Calculated properties

PBE0-D3(BJ)//ωB97X-D3(BJ) predicts that the PtCl2(CO)2···HN(CH3)2 reactant complex on the gas-phase protonolysis pathway to Pt(N(CH3)2)Cl(CO)2 + HCl (singlet) (remark: not checked against measurements) has a H − H(separated reactants) at 298 K of -29.9 kJ mol⁻¹.